{"compound": "gaseous Bi(SiH3)2⁻", "system": "singlet, anion of: bis(silyl)bismuth", "method": "ωB97X-D3(BJ)", "Bi-Si distance (center to ligand) [Å]": 2.565, "Si-Bi-Si angle [degrees]": 86}